First-principles data

MgZnO2 in #33 was studied in DD-r²SCANH with spin-orbit coupling, where its lowest direct band-to-band transition energy minus band gap in DD-r2SCANH equals 0.00 eV.
Within DD-r²SCANH with spin-orbit coupling, β-Lu2Si2O7 is found to have a lowest direct band-to-band transition energy minus band gap in DD-r2SCANH of 0.00 eV.
KBeVO4 in #82 was studied in DD-r²SCANH, where its lowest direct band-to-band transition energy minus band gap in DD-r2SCANH equals 0.08 eV.
BaPbAlSbO6 in #216 was studied in DD-r²SCANH with spin-orbit coupling, where its lowest direct band-to-band transition energy minus band gap in DD-r2SCANH equals 0.26 eV.
La2O2(CN2) in #64 was studied in DD-r²SCANH with spin-orbit coupling, where its lowest direct band-to-band transition energy minus band gap in DD-r2SCANH equals 0.08 eV.
Within DD-r²SCANH with spin-orbit coupling, PbAl2O4 in #40 is found to have a lowest direct band-to-band transition energy minus band gap in DD-r2SCANH of 0.00 eV.
Within DD-r²SCANH with spin-orbit coupling, K12Hg2AsTe5 in #166 is found to have a lowest direct band-to-band transition energy minus band gap in DD-r2SCANH of 0.00 eV.
Within DD-r²SCANH, LaSmO2I2 in #51 (remark: 4f levels left out) is found to have a lowest direct band-to-band transition energy minus band gap in DD-r2SCANH of 0.00 eV.
Within DD-r²SCANH with spin-orbit coupling, LiBaSrBiSe in #186 is found to have a lowest direct band-to-band transition energy minus band gap in DD-r2SCANH of 0.58 eV.
chalcopyrite CdSiAs2 in #122 was studied in DD-r²SCANH with spin-orbit coupling, where its lowest direct band-to-band transition energy minus band gap in DD-r2SCANH equals 0.00 eV.
Mg3Nb6O11 in #164 was studied in DD-r²SCANH with spin-orbit coupling, where its lowest direct band-to-band transition energy minus band gap in DD-r2SCANH equals 0.50 eV.
chalcopyrite CuGaS2 was studied in DD-r²SCANH with spin-orbit coupling, where its lowest direct band-to-band transition energy minus band gap in DD-r2SCANH equals 0.00 eV.